amorphous InGaZnO4 quenched at 270 K/ps, O atom (bonded to 2 In and 2 Zn at 2.04 to 2.37 Å), melt-quench model no. 4, without defects | r2SCAN meta-GGA (remark: such values missed their lab check; a learned potential made the glass) | quadrupole coupling C_Q of ¹⁷O 2.16 MHz | field-gradient asymmetry η 0.71